Computed values

Within rev-vdW-DF2, the dissociation of Ta(NH2)Br5* into Ta(NH)Br5* and H* on N-terminated ε-TaN(10-11) (remark: a lower path, on which other bonds change too, may exist; the barrier may be far too high, as the path may not begin at the reactant's lowest pose) is found to have a N-H bond length in the transition state (breaking bond) of 1.26 Å, an abs(ν_imag) at the TS, rigid slab of 1216 cm-1, a net Bader charge of the adsorbate at the transition state of -0.91 e and an E_ZPE(TS) − E_ZPE(IS) of -0.11 eV.
the conversion of adsorbed Ti(NH)Br2 to adsorbed Ti(HBr)NBr on the N/Ti-terminated TiN(100) surface was studied in rev-vdW-DF2, where its N-H bond length in the transition state (breaking bond) equals 2.67 Å, its Br-H bond length in the transition state (forming bond) equals 1.47 Å, its abs(ν_imag) at the TS, rigid slab equals 339 cm-1, its net Bader charge of the adsorbate at the transition state equals -0.31 e and its E_ZPE(TS) − E_ZPE(IS) equals -0.12 eV.
Within rev-vdW-DF2, the loss of one H atom from adsorbed CH3NH2 to the Ru(10-11) surface, leaving CH3NH* and H* is found to have a N-H bond length in the transition state (breaking bond) of 1.41 Å, an abs(ν_imag) at the TS, rigid slab of 1137 cm-1, a net Bader charge of the adsorbate at the transition state of -0.10 e and an E_ZPE(TS) − E_ZPE(IS) of -0.19 eV.
the reaction Mo(N(CH3)2)4(NH2)* → Mo(N(CH3)2)4(NH)* + H* on Mo/N-terminated β-Mo2N(001) was studied in rev-vdW-DF2, where its N-H bond length in the transition state (breaking bond) equals 1.39 Å, its abs(ν_imag) at the TS, rigid slab equals 1281 cm-1, its net Bader charge of the adsorbate at the transition state equals -1.20 e and its E_ZPE(TS) − E_ZPE(IS) equals -0.18 eV.
the reaction CNH2* → CNH* + H* on Si-terminated PtSi(011) (axes b < a < c) was studied in rev-vdW-DF2, where its N-H bond length in the transition state (breaking bond) equals 1.38 Å, its abs(ν_imag) at the TS, rigid slab equals 1037 cm-1, its net Bader charge of the adsorbate at the transition state equals -0.65 e and its E_ZPE(TS) − E_ZPE(IS) equals -0.22 eV.
the loss of one H atom from adsorbed CHNH to the Mo(110) surface, leaving HCN* and H* was studied in rev-vdW-DF2, where its N-H bond length in the transition state (breaking bond) equals 1.30 Å, its abs(ν_imag) at the TS, rigid slab equals 1262 cm-1, its net Bader charge of the adsorbate at the transition state equals -1.23 e and its E_ZPE(TS) − E_ZPE(IS) equals -0.20 eV.
Within rev-vdW-DF2, NH3_ads + I_ads → NH2_ads + HI_ads over IrSi(011) with Si termination (cell axes b < a < c) is found to have a N-H bond length in the transition state (breaking bond) of 2.50 Å, a H-I bond length in the transition state (forming bond) of 1.65 Å, an abs(ν_imag) at the TS, rigid slab of 318 cm-1, a net Bader charge of the adsorbate at the transition state of -0.60 e and an E_ZPE(TS) − E_ZPE(IS) of -0.21 eV.
Within rev-vdW-DF2, the loss of one H atom from adsorbed NH3 to the Cu(111) surface, leaving NH2* and H* is found to have a N-H bond length in the transition state (breaking bond) of 1.67 Å, an abs(ν_imag) at the TS, rigid slab of 1150 cm-1, a net Bader charge of the adsorbate at the transition state of -0.35 e and an E_ZPE(TS) − E_ZPE(IS) of -0.24 eV.